Calculated properties

crystal; space group; case; theory; remark; result; expt.
In2GaAlSb4; P1; Ge-for-Ga substitution, 1-in-4 replacement; GGA-PBE; doubtful; substitutional energy 0.87 eV; -
Cu4Br3Cl; P-43m; -; r2SCAN meta-GGA; -; double refraction (n_e − n_o) 0.000; -
W2MoSi6; C222; -; HSEsol; -; computed minimum direct energy gap 0.988 eV; -
bismuth antimonate; Cmmm; (010) surface, thickness t = 7.4 Å; MACE-MPA-0+D3(BJ) (machine-learned potential); -; surface formation energy 0.53 J/m^2; -
Pb4SSe2Te; C2/m; (100) surface, thickness t = 7.1 Å; GGA-PBEsol; -; valence band maximum below the vacuum level 5.15 eV; -
RuCuAl4; I422; neutral C interstitial defect, periodic cell with 24 atoms; GGA-PBE; -; electronic density of states near the Fermi level (within about 0.4 eV) 0.411 states/eV per atom; -
Cd5HgS3Te3; Pm; neutral Te-site vacancy (site 2 of 3), 24-atom supercell, elemental reference states; PBE+D3; doubtful: it includes the strain energy of another functional's geometry; ΔE_f 2.65 eV; -
rutile TiO2; P42/mnm; -; GGA-PBEsol; -; "lattice parameter along the a axis 4.595 Å; c-axis length 2.942 Å; density 4.270 g/cm3; average distance from each atom to its closest neighbor 1.944 Å; average distance from Ti to its 6 nearest neighbors 1.955 Å"; a = 4.58 Å (rutile), density = 4.23 g/cm³ (rutile, from specific gravity)
lithium tantalate; C2/m; -; GGA-PBEsol; -; average distance from Ta to its 6 nearest neighbors 1.991 Å; -
AlGaB3N2P3; Cm; -; DFT-LDA; doubtful: the cell and its end members may not have kept one structure; Al2B3N2P3–Ga2B3N2P3 mixing energy (Cm endmembers as reference) 36.50 meV/atom; -
barium germanate; P63/mmc; -; SevenNet-0 (machine-learned potential); -; "elastic stiffness c11 121.3 GPa; elastic stiffness c12 51.54 GPa; elastic stiffness c13 25.04 GPa; elastic stiffness c33 285.3 GPa; elastic stiffness c44 -2.82 GPa; ω_max(Γ) of the simulation cell 623.5 cm⁻¹"; -
Ti2CuAl; Pmmm; (110) surface, thickness t = 9.2 Å; r2SCAN meta-GGA; -; electronic density of states near the Fermi level (within about 0.2 eV) 1.016 states/eV per atom; -
SrCu2O3; Cmmm; (100) surface, thickness t = 5.9 Å; r2SCAN meta-GGA; -; "average distance from each atom to its closest neighbor 2.003 Å; extent of the slab's atomic coordinates along the surface normal 4.012 Å; shortest nearest-neighbor distance 1.859 Å"; -
chromium tantalate; I41md; (110) surface, thickness t = 7.0 Å; r²SCAN+rVV10; -; valence band maximum below the vacuum level 6.84 eV; -
Bi4Sb2Se9; -; two-dimensional (2D) nanosheet; GGA-PBE; doubtful: it includes the strain energy of another functional's geometry; formation enthalpy -0.34 eV per atom; -
ScGe2NbO8; I-4; neutral Ge-site vacancy (site 1 of 2), periodic cell with 24 atoms; PBE0; doubtful; computed maximum gap around the Fermi energy 2.775 eV; -
FeGa3; P42/mnm; (100) surface, 12.4 Å film; GGA-PBEsol; doubtful; WF 4.25 eV; -
HfPt2Se6; P-3m1; -; GGA-PBE; -; electronic density of states near the Fermi level (within about 0.4 eV) 0.162 states/eV per atom; -
In3PAs2; P3m1; (11-20) surface, thickness t = 4.3 Å; GGA-PBE; doubtful: it includes the strain energy of another functional's geometry; surface formation energy 0.40 J/m^2; -
wurtzite CdSe; P63mc; (10-10) surface, 14.9 Å film; DFT-LDA; -; electron affinity 4.95 eV; CdSe (wurtzite, P63mc): electron affinity = 4.95 eV (300 K)
Li3NbS4; P-43m; As-for-S substitution, 25% As substitution; r2SCAN meta-GGA; -; "net spin magnetic moment per cell 1 Bohr magnetons; maximum local spin moment 0.328 Bohr magnetons"; -
Cu2InAlO4; R-3m; Zn-for-Al substitution, 1-in-4 replacement; r2SCAN meta-GGA; -; substitutional energy 4.16 eV; -
HfInC2; P2/m; -; GGA-PBEsol; -; average distance from Hf to its 6 nearest neighbors 2.310 Å; -
MnP-type nickel germanide; -; (010) surface, thickness t = 6.9 Å; RPBE; -; WF 4.17 eV; -
Ni2AuSn; Fm-3m; -; PW91; -; electronic density of states near the Fermi level (within about 0.4 eV) 0.545 states/eV per atom; -
Sc2GaN3; Immm; C substituting for N (site 1 of 2), 1 in 15; GGA-PBEsol; doubtful; "net spin magnetic moment per cell 0.244 Bohr magnetons; maximum local spin moment 0.046 Bohr magnetons"; -
R8 silicon; R-3; substitutional As dopant (site 2 of 2), 1-in-32 replacement; r2SCAN meta-GGA; doubtful; substitutional energy 0.52 eV; -
Ta2NbGe4Si2; C222; -; GGA-PBEsol; -; V/N 15.4 Å3/atom; -
molybdenum disulfide; -; two-dimensional (2D) nanosheet; optB86b-vdW; -; valence band maximum below the vacuum level 6.11 eV; -
GaAlNAs; Pmm2; -; AM05; -; electronic density of states near the Fermi level (within about 0.4 eV) 0.159 states/eV per atom; -
MgZnO2; P-6m2; N-for-O substitution (next to 3 Mg and 2 Zn), 1-in-16 replacement; SevenNet-l3i5 (machine-learned potential); -; substitutional energy 4.87 eV; -
CoNi4Al2Si3; Amm2; -; MACE-MPA-0 (machine-learned potential); -; V/N 11.3 Å3/atom; -